Computed values

At the DFT (r2SCAN) level, La2MgAl in Imm2 shows a mean atoms-in-molecules (AIM) charge on La of 0.72 e, a mean atoms-in-molecules (AIM) charge on Mg of 0.33 e and a mean atoms-in-molecules (AIM) charge on Al of -1.76 e.